We ran PET-OMat-S (machine-learned potential) on a nanosheet of Mo4SeS3Te4 and found that its mean in-plane Young's modulus of the sheet is 88.92 N/m.

When a nanosheet of Sn2SeS3 is calculated with DFT (PBE), the mean in-plane Young's modulus of the sheet is 62.42 N/m.

When a nanosheet of Al3GaTeSeS2 is calculated with DFT (r2SCAN), the mean in-plane Young's modulus of the sheet is 78.27 N/m and the energy of mixing from Ga4TeSeS2 and Al4TeSeS2 as such sheets is -31.96 meV/atom.

When a sheet of H4MgMnO4 is calculated with SevenNet-l3i5 (machine-learned potential) (remark: not the ground state), the mean in-plane Young's modulus of the sheet is 52.93 N/m.

When a nanosheet of Si5C3 is calculated with DFT (PBE), the mean in-plane Young's modulus of the sheet is 123.2 N/m.

We ran GFN1-xTB (tight binding) on a nanosheet of molybdenum diselenide (MoSe2) and found that its mean in-plane Young's modulus of the sheet is 74.17 N/m.

When a sheet of MoSeTe is calculated with r2SCAN+rVV10, the mean in-plane Young's modulus of the sheet is 99.08 N/m.

We ran DFT (r2SCAN) on a sheet of Mg2Br3Cl and found that its mean in-plane Young's modulus of the sheet is 25.42 N/m and its energy of mixing from MgCl2 and MgBr2 as such sheets is 13.56 meV/atom.

We ran MACE-MPA-0+D3(BJ) (machine-learned potential) on a nanosheet of boron phosphide (BP) and found that its mean in-plane Young's modulus of the sheet is 104.0 N/m.

We ran DFT (PBEsol) on a nanosheet of Cd2AsPO6 and found that its mean in-plane Young's modulus of the sheet is 61.67 N/m.

When a sheet of AlN is calculated with PET-OMat-S (machine-learned potential), the mean in-plane Young's modulus of the sheet is 106.2 N/m.

We ran PBE+D3(BJ) on a sheet of SnGeC2 and found that its mean in-plane Young's modulus of the sheet is 116.6 N/m.

We ran MACE-MPA-0 (machine-learned potential) on a sheet of Zr2VWS8 (remark: not the ground state) and found that its mean in-plane Young's modulus of the sheet is 68.68 N/m and its energy of mixing from ZrVS4 and ZrWS4 as such sheets is -9.789 meV/atom.

We ran PET-OMAD-S (machine-learned potential) on a sheet of PbBr2 and found that its mean in-plane Young's modulus of the sheet is 12.52 N/m.

We ran SevenNet-0 (machine-learned potential) on a nanosheet of In3GaTe4 and found that its mean in-plane Young's modulus of the sheet is 29.96 N/m and its energy of mixing from InTe and GaTe as such sheets is 11.69 meV/atom.

We ran DFT (PBEsol) on a sheet of Hf2ZrS6 and found that its mean in-plane Young's modulus of the sheet is 84.40 N/m.